First-principles data

Compound	Space group	System	Functional	Remark	Result
Sr2Pd3MgBi4	P-4m2	-	r2SCAN+rVV10	doubtful	density of states within about 0.2 eV of the Fermi level 0.330 states/eV per atom
Cr3Si-type Nb3Si	-	+1.6% uniaxial strain parallel to [001]	MN15-L	-	density of states within about 0.2 eV of the Fermi level 1.204 states/eV per atom
VWNbS6	Cm	-	rev-vdW-DF2	-	density of states within about 0.2 eV of the Fermi level 0.448 states/eV per atom
D0a NbPt3	-	(100) plane strained biaxially by -0.5%	TM	-	density of states within about 0.2 eV of the Fermi level 0.601 states/eV per atom
La4InGaN2	P-6m2	at the lattice parameters of Sc4InGaN2	PBEsol+SOC	-	density of states within about 0.2 eV of the Fermi level 0.731 states/eV per atom
LaLuAsBi	R3m	under biaxial strain of +3% in the (0001) plane, other dimensions fixed	GGA-PBEsol	-	density of states within about 0.2 eV of the Fermi level 0.170 states/eV per atom; mean Fermi velocity 5.393 10⁵ m/s; energy relative to the unstrained cell 21.34 meV/atom; mean in-plane stress, positive in tension 3.904 GPa
TaCuAl	Imma	-	HISS	-	density of states within about 0.2 eV of the Fermi level 0.386 states/eV per atom; shear modulus (Hill average) 122.1 GPa; Young's modulus (Hill average) 299.2 GPa; Poisson's ratio (Hill average) 0.225; longitudinal speed of sound in a polycrystal 5.737 km/s; transverse speed of sound in a polycrystal 3.416 km/s
D022 NbAl3	I4/mmm	+2% biaxial strain in the (110) plane, other dimensions held	revTPSS	-	density of states within about 0.2 eV of the Fermi level 0.169 states/eV per atom; mean Fermi velocity 2.847 10⁵ m/s; energy relative to the unstrained cell 13.05 meV/atom; mean in-plane stress, positive in tension 6.455 GPa
Mg2PdCu3	R-3m	-	TASK	-	density of states within about 0.2 eV of the Fermi level 0.286 states/eV per atom
ScCr2Ge2	I4/mmm	-1.5% biaxial strain in the (001) plane, other dimensions held	HSE	-	density of states within about 0.2 eV of the Fermi level 0.248 states/eV per atom; largest spin moment on one atom 3.525 μB; energy relative to the unstrained cell 5.187 meV/atom; mean in-plane stress, positive in tension -3.289 GPa
bcc Sr	-	(111) plane strained biaxially by +0.75%	r2SCAN+rVV10	-	density of states within about 0.2 eV of the Fermi level 1.544 states/eV per atom; mean Fermi velocity 2.879 10⁵ m/s; energy relative to the unstrained cell 0.720 meV/atom; mean in-plane stress, positive in tension 0.219 GPa
MnNi6Zn	P4/mmm	-	GGA-PBEsol	-	density of states within about 0.2 eV of the Fermi level 1.221 states/eV per atom; spin polarisation near the Fermi level -4.72 %; largest spin moment on one atom 2.914 μB
Ni6AgAl2	Fmmm	-	HSE	doubtful: it relaxed to a cell whose proportions differ from the given one's by over 8%	density of states within about 0.2 eV of the Fermi level 0.429 states/eV per atom
TiCrP	P-62m	(0001) plane strained biaxially by +1.6%	GGA-PBEsol	-	density of states within about 0.2 eV of the Fermi level 0.520 states/eV per atom; energy relative to the unstrained cell 8.198 meV/atom; mean in-plane stress, positive in tension 6.630 GPa
TiNi3SiGe	P-6m2	at 6 gigapascals	r²SCAN	-	density of states within about 0.2 eV of the Fermi level 0.644 states/eV per atom
Hf2IrSi2	C2/m	at 2 gigapascals	r²SCAN	-	density of states within about 0.2 eV of the Fermi level 0.417 states/eV per atom